Computed values

Q: What does r2SCAN on r2SCAN+rVV10 geometries give for a free-standing (101) slab of tetragonal (P42/nmc) HfO2 with 6 cation layers (indexed on a 3.6 × 3.6 × 5.2 Å cell, with 2 H2O taken up on each face, doped with 2 N for O and 1 O vacancy per 45 Å² cell, dopants in the middle layers) (remark: not checked against measurements; sensitive to the arrangement of H; its sign can depend on which middle layer the dopants took)?
A: The dopant-induced change in the vacuum energy difference across the slab (surface with higher E_vac before doping minus the opposite surface) is 0.49 eV.

Q: What does RPBE//rev-vdW-DF2 give for Al(N(CH3)2)3 adsorbed on Al-terminated RuAl(100) precovered with 11.2 F per nm² (slab cell with a surface area of 1.61 nm²) (remark: the same calculation in rev-vdW-DF2 missed its lab check on clean surfaces; the layer rearranges into a higher form than its reference, and a lower one may exist; the search may have missed a lower arrangement of the layer; it binds differently on the clean surface)?
A: The coverage-induced change in adsorption energy from the clean surface (positive if weaker) is 0.53 eV.

Q: What does DFT-r2SCAN give for GaN in No. 216 ((111)[11-2] shear loading, all other σ_ij = 0)?
A: The relative volume change at 42% shear strain is -5.7 %, the relative volume change at 45.5% shear strain is -6.6 %, the relative volume change at 49% shear strain is -7.5 % and the relative volume change at 52.5% shear strain is -8.8 %.

Q: What does r2SCAN+rVV10 give for GaN:Zn,Ge (16.7 and 16.7 cat%, respectively), layered hexagonal structure with the layers fixed flat (unstressed, disorder represented by a single Ga32Zn8Ge8N48 quasirandom cell)?
A: The volume per cation site is 22.24 Å^3 and the axial ratio c/a is 1.421.

Q: What does DFT-r2SCAN give for an O atom (bonded to 3 Ga; 3.86 Å from the defect) at interstitial H (charge +1; as a hydroxyl; nearest metals Ga at 2.3 Å, Ga at 2.4 Å, Ga at 2.4 Å, Ga at 2.5 Å and Ga at 2.9 Å) in non-crystalline Ga2O3 (remark: such values missed their lab check; a learned potential made the glass)?
A: The ¹⁷O NMR quadrupolar coupling parameter C_Q is 5.33 MHz and the EFG tensor asymmetry is 0.55.

Q: What does BEEF-vdW on rev-vdW-DF2 geometries give for an ordered monolayer of the amine C8H19N (R-NH2 → RNH2*, R = octyl) on unmodified palladium (111) (remark: this kind of calculation missed its lab check; r2SCAN+rVV10's magnetism here may be an artefact)?
A: The molecular areal density of lowest energy per molecule (candidates 3.81, 4.36 and 5.09) is 3.81 molecules/nm².

Task: estimate the HSE06 on r2SCAN geometries result for an In atom (bonded to 5 O; 3.51 Å from the defect) at an O vacancy with one H 3.9 Å away (charge +1; as H on metal; the missing O was bonded to 1 In and 3 Zn; the metals nearest to the vacant site are Zn at 2.0 Å, Zn at 2.1 Å, Zn at 2.4 Å, In at 2.5 Å and In at 3.0 Å) in amorphous In-Ga-Zn oxide (In:Ga:Zn = 3:1:1) (remark: such values missed their lab check, which had only other elements; a learned potential made the glass; the sign means little, as η is near 1).
Answer: ¹¹⁵In quadrupole coupling C_Q (eQV_zz/h) 158 MHz

Task: estimate the r2SCAN with HSE06 band edges result for Li on Zr's site in ZrO2 in P42/nmc (in the growth that favours it most, with chemical potentials relative to the elements of -2.75 eV for Li and -8.96 eV for Zr) (remark: not checked against measurements).
Answer: charge-state +3 formation energy (E_F at the VB maximum) 0.49 eV and charge-state +2 formation energy (E_F at the VB maximum) 1.37 eV

Q: What does RPBE//rev-vdW-DF2 give for Ni(dmap) adsorbed on Al/Ni-terminated NiAl(110) precovered with 5.3 Al(CH3) per nm² (0.94 nm² cell, dmap: 1-dimethylamino-2-propoxide) (remark: the same calculation in rev-vdW-DF2 missed its lab check on clean surfaces)?
A: The ΔE_f (vs. Ni(s), CH4(g), H2O(g), NH3(g), H2(g)) is 7.56 eV and the coverage-induced change in adsorption energy from the clean surface (positive if weaker) is 1.90 eV.

Q: What does DFT-r2SCAN give for Si on Ge's site next to Y on Ge's site in alpha-quartz GeO2 in P3121 (charge -1, C1 symmetry, local vibrational mode: the highest of 7, mainly a stretch of O-Si) (remark: its lab check passed, but had no case like this; the structure may be metastable in r2SCAN)?
A: The wave number within the harmonic approximation is 1052 cm^-1, the harmonic wavenumber for ²⁸Si → ³⁰Si isotopic substitution at the Si atom of the defect is 1040 cm^-1 and the harmonic vibrational frequency with ¹⁸O substituted for ¹⁶O at an O site 1.58 Å from the defect Si atom is 1024 cm^-1.

Q: What does binary-encounter-Bethe (BEB) theory on G0W0 levels//ωB97X-D3(BJ) give for gaseous BaH2 (name: barium dihydride) (remark: not checked against measurements; too low, as an outer core shell is left out)?
A: The total electron impact ionisation cross-section at 50 eV is 8.11 Å², the total electron impact ionisation cross-section at 70 eV is 7.27 Å², the total electron impact ionisation cross-section at 100 eV is 6.17 Å², the total electron impact ionisation cross-section at 200 eV is 4.06 Å², the total electron impact ionisation cross-section at 500 eV is 2.08 Å² and the total electron impact ionisation cross-section at 1000 eV is 1.19 Å².

Task: estimate the DFT-r2SCAN result for v_Cd in zinc-blende CdTe in No. 216 (total magnetic moment 0 μB for q = 0 and 1 μB for q = -1) (remark: the spin is unsure; one charge is never the lowest (negative U); this method missed its lab check).
Answer: E(0/−1) - E_VBM 0.12 eV and E_CBM - E(0/−1) 1.05 eV

Task: estimate the HSE06 ΔSCF on r2SCAN+rVV10 geometries result for a Cl atom (bonded to Ge of the surface) of the adsorbed product of the step ZrCl4 → ZrCl3* + Cl* on bare Ge(100), with buckled dimers (p(2×2)) (coverage 0.78 per nm²) (remark: its lab check passed, but had no case like this; the product may have lower forms).
Answer: Cl 2p3/2 core-level binding energy (CLBE, from the surface's pre-adsorption vacuum level, aligned to one measured peak) 203.01 eV

Task: estimate the optB88-vdW//rev-vdW-DF2 result for the reaction Rh(acac)(CO)2* → Rh(CO)2* + acac* on Rh(211) precovered with 4.5 Si per nm² (1.78 nm² cell, acac: acetylacetonate) (remark: the same calculation in rev-vdW-DF2 missed its lab check on clean surfaces' barriers; the saddle has no imaginary mode on a rigid slab; an earlier saddle may be higher).
Answer: forward activation barrier from the adsorbed reactant 0.55 eV, transition-state energy relative to the gas-phase reactant -2.89 eV and change in apparent activation energy relative to the clean surface, both measured from the gas phase 0.83 eV

Task: estimate the LAK on r2SCAN geometries result for a Ga atom (bonded to 5 O; 3.93 Å from the defect) at interstitial H (charge +1; as a hydroxyl; nearest metals Ga at 2.5 Å, Ga at 2.5 Å, Ga at 2.8 Å, Zn at 3.1 Å and Zn at 3.3 Å) in amorphous Ga-Zn oxide (Ga:Zn = 5:1) (remark: such values missed their lab check; a learned potential made the glass).
Answer: gallium-71 quadrupolar coupling C_Q 20.1 MHz

Q: What does DFT-r2SCAN give for rutile GeO2 (P42/mnm) with Ti on 4.17% of the Ge sites (1.5×10²¹ cm⁻³) (periodic array of neutral dopants, at the undoped r2SCAN lattice, no spin-orbit coupling) (remark: not checked against measurements)?
A: The mean energy of the second-lowest Ti d level in the conduction band relative to the VBM is 3.35 eV, the onset of the second-lowest Ti d-derived conduction-band level above the VBM is 3.24 eV, the upper edge of the second-lowest Ti d resonance in the conduction band relative to the VBM is 3.45 eV, the occupancy of the next-lowest Ti d level in the conduction band is 0.0 % and the on-site Ti contribution to the second-lowest Ti d state in the conduction band is 81 %.

Task: estimate the optB86b-vdW result for bilayer GaSe-type In2SeTe, AbbA BccB stacking, top layer flipped relative to the bottom one so that Se faces Se, top layer Se-In-In-Te from the bottom (stacking notation starts at the bottom, capitals mark anions) (remark: not checked against measurements).
Answer: electrostatic potential step Δφ across the slab (vacuum above minus below) 18.3 mV, interlayer C-mode frequency (rigid-layer approximation) 14.0 cm^-1, rigid-layer LBM frequency 22.5 cm^-1 and average electrostatic potential at the top-layer atoms relative to the bottom-layer atoms 16.2 mV

Q: What does HSE06 on r2SCAN geometries give for an O atom (bonded to 3 In and 1 Ga; 2.92 Å from the defect) at an O vacancy holding one H (charge +1; as H on metal; the missing O was bonded to 2 In and 1 Ga; nearest metals In at 1.9 Å, In at 2.1 Å, Ga at 2.7 Å, Ga at 3.1 Å and Ga at 3.4 Å) in amorphous mixed oxide of indium, gallium and zinc in the atomic proportions 3:2:1 (remark: such values missed their lab check; a learned potential made the glass)?
A: The ¹⁷O NMR quadrupolar coupling parameter C_Q is 3.39 MHz.

Q: What does transition-state theory on HSE06-D3(BJ)//r2SCAN+rVV10 with a ωB97M-V cluster correction give for the reaction O-BBr2* + H2O → O-BBr(OH)* + HBr (co-reactant's ligand exchange; following O-H* + BBr3 → O-BBr2* + HBr; the grafted B is bonded to one O of the surface) on α-cristobalite SiO2(101) at a hydroxyl coverage of 4.9 nm⁻² (one OH per silanol Si) (A_cell = 1.63 nm²) (remark: r2SCAN+rVV10 missed its lab check on barriers)?
A: The log10 reaction rate (s⁻¹ per free site, from the gas, 1 Torr, 400 °C) is 4.7, the log_10 k(100 °C) for barrier crossing by the adsorbed reactant (k in s⁻¹) is 5.8, the log_10 k(200 °C) for barrier crossing by the adsorbed reactant (k in s⁻¹) is 7.3, the log_10 k(300 °C) for barrier crossing by the adsorbed reactant (k in s⁻¹) is 8.2 and the log_10 k(400 °C) for barrier crossing by the adsorbed reactant (k in s⁻¹) is 8.9.

Task: estimate the DFT-HSE06 result for v_Y in cubic Y2O3 (at the Y site with 6 O neighbors (average distance 2.28 Å), spin moment 3 μB in the +2 charge state and 2 μB in the +1 charge state) (remark: the spin is unsure; such values missed their lab check).
Answer: relaxation energy in charge state +2, from the equilibrium geometry of charge state +1 1.06 eV, Huang–Rhys S of the final charge state +2 after a vertical transition at the geometry of charge state +1 27, accepting-mode phonon energy ħΩ for charge state +2, along the +2/+1 configuration coordinate 33 meV, relaxation energy in charge state +1, from the equilibrium geometry of charge state +2 1.21 eV, Huang–Rhys S of the final charge state +1 after a vertical transition at the geometry of charge state +2 29 and accepting-mode phonon energy ħΩ for charge state +1, along the +2/+1 configuration coordinate 36 meV

Task: estimate the RPBE//rev-vdW-DF2 result for the reaction Al(C2H5)2(Cp)* → Al(C2H5)2* + (Cp)* on Al-terminated Ni2Al3(10-11) (remark: an adsorbate's ring lies on the surface, and has nearly left its metal; the barrier may be too low, as DFT didn't follow the whole path).
Answer: forward activation barrier from the adsorbed reactant 0.39 eV

Task: estimate the harmonic transition-state theory on RPBE//rev-vdW-DF2 result for the reaction Rh(CH2CHCH2)(CO)2* → Rh(CH2CHCH)(CO)2* + H* on Al/Rh-terminated RhAl(110) precovered with 15.8 Al per nm² (1.01 nm² cell) (remark: the surface itself rearranges; may be too fast, as any rise to the separated fragments isn't counted).
Answer: log₁₀ of the forward rate constant k_f (s⁻¹) at 200 °C -6.3, log₁₀ of the forward rate constant k_f (s⁻¹) at 300 °C -2.9, log₁₀ of the forward rate constant k_f (s⁻¹) at 400 °C -0.5 and log10 of the probability of reaction per surface impingement from the gas at 300 °C -17.8

Q: What does ωB97M-V/SMD//B3LYP-D4 give for the third intermediate in the aqueous cleavage of the Nb-O bond of NbO(OH)2-ONbO(OH)2 (a cluster model of Nb2O5) by H2O2 (keeping its O-O bond) (3 further explicit waters, etchant at 1 mol/L, a path on which the metal first binds the new group; at this point: with the bond whole and a new group other than water on the metal)?
A: The bond order (Wiberg) of the Nb–O linkage to the departing fragment is 0.40.

Q: What does HSE06-D3(BJ)//r2SCAN+rVV10 give for the etch step HCl(g) → Cl (on 1 In) + H (on 1 As) (HCl splitting its H-Cl bond, starting over In and As) on adsorbate-free In0.5Ga0.5As(110) (A_cell = 1.46 nm²) (remark: not checked against measurements; the alloy is an ordered stand-in)?
A: The reactant adsorption energy (negative if bound) is -0.54 eV, the relative energy of the product (separated reactants = 0) is -1.15 eV and the energy of the same dissociation from the separated reactants to its lowest product found, which may be bonded otherwise than in the equation is -1.28 eV.

Q: What does r2SCAN molecular dynamics give for the recoil ejection of Cu from the surface of Cu(100), with half a layer of Cl in fourfold hollows (c(2×2)) (kick along the outward normal to the Cu atom, which has 8 Cu-Cu and 2 Cu-Cl bonds to the surface and lies 1.66 Å below the highest atom, 1.01 nm² cell at 0 K, one trajectory after a recoil of 6.634 eV, the departing fragment being the kicked atoms with any ligands that hung on them, less any that have broken away)?
A: The sum of the atomic-sphere magnetic moments of the departing fragment at 13.2 fs is 0.00 Bohr magnetons, the sum of the atomic-sphere magnetic moments of the departing fragment at 24.2 fs is 0.00 Bohr magnetons, the sum of the atomic-sphere magnetic moments of the departing fragment at 38.9 fs is 0.00 Bohr magnetons, the sum of the atomic-sphere magnetic moments of the departing fragment at 51.82 fs is 0.00 Bohr magnetons, the sum of the atomic-sphere magnetic moments of the departing fragment at 68.02 fs is 0.00 Bohr magnetons and the sum of the atomic-sphere magnetic moments of the departing fragment at 85.64 fs is 0.00 Bohr magnetons.

Q: What does r2SCAN on HSE06 geometries give for Rh_Hf in HfZrO4 in No. 7 (polar orthorhombic phase, alternating Hf/Zr (001) layers, charge state -2, S = 1/2, approximately C1 symmetry)?
A: The spin population summed over all Hf atoms is 0.01 electrons, the spin population summed over all O atoms is 0.16 electrons, the spin population summed over all Rh atoms is 0.82 electrons and the spin population summed over all Zr atoms is 0.01 electrons.

Task: estimate the rev-vdW-DF2//r2SCAN+rVV10 result for the etch step Cl2(g) → Cl (on 1 O and 1 Zn) + Cl (on 2 Zn), with the surface's Zn-O formed, and Zn-O parted (Cl2 breaking its Cl-Cl bond) on clean w-ZnO(10-10) (A_cell = 1.34 nm²) (remark: not checked against measurements).
Answer: reactant adsorption energy (negative if bound) -0.79 eV and relative energy of the product (separated reactants = 0) -1.12 eV

Q: What does optB88-vdW//rev-vdW-DF2 give for the reaction Ni(CH2CHCH2)(Cp)* → Ni(CH2CHCH2)* + (Cp)* on Ni/Si-terminated NiSi(111) precovered with 7.8 Ni per nm² (1.16 nm² cell) (remark: the same calculation in rev-vdW-DF2 missed its lab check on clean surfaces' barriers; the clean surface was searched harder than the layer; only an estimate, as no saddle converged; it binds differently on the clean surface; the clean surface's value is doubtful)?
A: The change in apparent activation energy relative to the clean surface, both measured from the gas phase is -1.83 eV.

Task: estimate the rev-vdW-DF2 result for the band of the symmetric Mo-O stretch of O bonded to two Al and Mo (mixed with the skeletal bend at Al bonded to six O; bend of OH bonded to two Al; one mode per cell) at the reacting site before the step O-H* + (O)2MoF4* → (O)3MoF3* + HF (earlier: MoF6 binds at O-H and loses F as HF, then the grafted group loses F as HF to another O-H) on hydroxylated α-Al2O3(0001) with a bridging OH density of 15.3 nm⁻² (1.4 nm² per periodic cell) (remark: not checked against measurements).
Answer: surface-normal component of the infrared intensity per cell 72 km/mol

Q: What does r2SCAN on HSE06 geometries give for the Y_La–Si_La pair in A-type La2O3 (charge 0, spin 1/2, about Cs symmetry, nucleus: La with 7 O at 2.37 to 2.75 Å, 7.0 Å from the atom with the most spin) (remark: this charge is never the stable one)?
A: The net spin within the atom's Voronoi cell is 0.004 electrons.

Q: What does ωB97X-D3(BJ) give for gaseous Pt(N(CH3)2)F5 (remark: spin-contaminated; a species has a lower, rearranged form)?
A: The total dipole moment is 9.55 D.

Q: What does ωB97M-V/SMD//B3LYP-D4 give for the first transition state in the aqueous cleavage of the Si-O bond of Si(CH3)(OH)2-OSi(OH)3 (a cluster model of a low-k organosilicate) by HO2⁻ (keeping its O-O bond) (3 further explicit waters, etchant at 1 mol/L, associative path; at this point: Si-O forms)?
A: The bond order (Wiberg) of the Si–O linkage to the departing fragment is 0.69, the intrinsic atomic orbital (IAO) charge on the Si center is 1.81 e, the IAO partial charge of the leaving oxygen atom is -1.02 e and the Wiberg bond index of the forming Si–O bond is 0.21.